First-principles data

crystal  symmetry  system  method  average outward relaxation of the first-neighbor shell around the defect [Å]  displacement d_max of the most displaced host atom [Å]
Cu2InAlSe4  I-4  neutral Al-on-Cu antisite defect (AlCu) (site 2 of 2), simulation box of 32 atoms  PBEsol  0.031  0.260
D022 ZrAl3  -  neutral Al-on-Zr antisite defect (AlZr), simulation box of 36 atoms  PBE  0.002  0.036
defect chalcopyrite CdGa2Se4  I-4  neutral vacancy on the Ga sublattice (VGa) (site 1 of 2), simulation box of 35 atoms  PBEsol  -0.548  0.947
rock-salt SrO  -  neutral vacancy on the Sr sublattice (VSr), simulation box of 32 atoms  r²SCAN  0.194  0.194
CdP2  Pna21  neutral Cd vacancy, 24-atom cell  r²SCAN  -0.058  0.176
ScAl3C3  P6_3/mmc  neutral vacancy on the C sublattice (VC) (3-fold site), simulation box of 56 atoms  PBE  0.101  0.224
In3GaTe2Se2  P3m1  neutral Se vacancy (next to 3 In), 32-atom cell  PBE+D3(BJ)  -0.257  0.258
Ni2GeO4  Fd-3m  neutral Ni vacancy, 28-atom cell  PBEsol  0.088  0.127
KFeSe2  C2/c  neutral vacancy on the Fe sublattice (VFe), simulation box of 32 atoms  PBEsol  -0.169  0.695
IrCo2NiAl4  Pmm2  neutral Al vacancy (next to 2 Co, 4 Ir and 2 Ni), 32-atom cell  PBEsol  -0.024  0.047
CuPt-type GaAs0.5Sb0.5  -  neutral vacancy on the As sublattice (VAs), simulation box of 28 atoms  r²SCAN  -0.656  2.509
B5NP4  Cm  neutral vacancy on the B sublattice (VB) (site 3 of 5), simulation box of 30 atoms  PBEsol  0.169  0.405